optB86b-vdW on r2SCAN geometries run on RhSi (space group Pnma), dissolved K, rich limits set by the pure elements or spontaneous vacancies, ignoring other compounds (remark: the same calculation in r2SCAN missed its lab check; this route is in doubt) finished: equilibrium activation energy of diffusion by Si vacancies, from its most stable site (Rh-rich) = 2.17 eV, equilibrium activation energy of diffusion by Si vacancies, from its most stable site (Si-rich) = 4.92 eV